Formula	Symmetry	Case	measured	Theory	Remark	Surface energy per unit area [J/m²]
antifluorite Na2O(111)	-	16.0-Å-thick slab	-	DFT (PBEsol)	-	0.4
PdSn4(110)	Ccce	8.6-Å-thick slab	-	r2SCAN meta-GGA	-	0.5
SiO2	C2221	(110) surface, 4.4 Å film	SiO2 (phase not stated): mean surface energy = 0.287 J/m² (surface free energy in vacuo)	PET-MAD-S 1.6 (machine-learned potential)	-	0.7
Ba2S3(110)	I4_1md	8.3-Å-thick slab	-	r2SCAN meta-GGA	-	0.5
Fe2GeS2Se	Pc	(010) surface, 16.9 Å film	-	MACE-MPA-0 (machine-learned potential)	-	0.9
C49 TiSi2(001)	-	7.1-Å-thick slab	-	PET-MAD-S 1.6 (machine-learned potential)	-	1.9
CoPd2Ni(110)	Pmm2	10.6-Å-thick slab	-	r2SCAN meta-GGA	doubtful: it includes the strain energy of another functional's geometry	1.6
fcc Co(111)	-	6.0-Å-thick slab	Co (Fm-3m): mean surface energy = 1.95 J/m² (solid-vapour, near melting point)	DFT (PBEsol)	-	2.5
rock-salt NaBr(110)	-	4.2-Å-thick slab	NaBr (Fm-3m): surface energy = 0.178 J/m² ((001) face, extrapolated to 0 K, cleavage or contact angle)	PET-MAD-S 1.6+D3(BJ) (machine-learned potential)	-	0.4
ZrGeO4(100)	Cmmm	13.1-Å-thick slab	-	DFT (PBEsol)	-	0.9
RuCoGeSi(100)	P2_1	9.2-Å-thick slab	-	MACE-MPA-0 (machine-learned potential)	-	1.8
hexagonal close-packed Li(0001)	-	10.2-Å-thick slab	-	RPBE	-	0.6
CrB-type CaSi(001)	-	9.7-Å-thick slab	-	PBE+rVV10L	doubtful: it includes the strain energy of another functional's geometry	0.9
gamma-TiCu	P4/nmm	(001) surface, 11.7 Å film	-	PET-OMAD-S (machine-learned potential)	-	2.6
RuPdSi4(11-20)	R-3m	4.0-Å-thick slab	-	DFT (PBE)	-	1.0
ScZrCu2(110)	P4/mmm	9.0-Å-thick slab	-	DFT (PBE)	doubtful: it includes the strain energy of another functional's geometry	1.3
Pd2GeSi(010)	Pmc2_1	6.2-Å-thick slab	-	DFT (PBEsol)	-	1.8
InBP2(11-20)	R3m	5.4-Å-thick slab	-	DFT (PBEsol)	-	0.2
rock-salt TiC(110)	Fm-3m	4.6-Å-thick slab	TiC (Fm-3m): mean surface energy = 1.19 J/m² (polycrystal)	DFT (PBEsol)	-	4.0
RbKCl2(110)	P4/mmm	16.4-Å-thick slab	-	PET-OMat-S (machine-learned potential)	-	0.1
PtAu5(100)	C2/m	21.2-Å-thick slab	-	PET-OMat-S (machine-learned potential)	-	0.8
Sc5N4P	I4/m	(001) surface, 9.5 Å film	-	DFT-LDA	doubtful: it includes the strain energy of another functional's geometry	0.9
hcp Tc(0001)	-	8.8-Å-thick slab	-	DFT (PBE)	-	2.2
Hg3Li	P63/mmc	(0001) surface, 4.8 Å film	-	r2SCAN meta-GGA	doubtful: it includes the strain energy of another functional's geometry	0.5